Si (Fd-3m), ordered alloy with In on 1 of 16 Si sites, neutral Si15In cell of symmetry F-43m, in shear on (111) along [11-2], other stresses relaxed by r²SCAN => distance between the Si-In neighbours that the load stretches most (at 0% shear strain) 2.508 Å, distance between the Si-In neighbours that the load stretches most (at 1.4% shear strain) 2.509 Å, distance between the Si-In neighbours that the load stretches most (at 3.5% shear strain) 2.512 Å, distance between the Si-In neighbours that the load stretches most (at 7% shear strain) 2.518 Å, distance between the Si-In neighbours that the load stretches most (at 10.5% shear strain) 2.525 Å, distance between the Si-In neighbours that the load stretches most (at 14% shear strain) 2.533 Å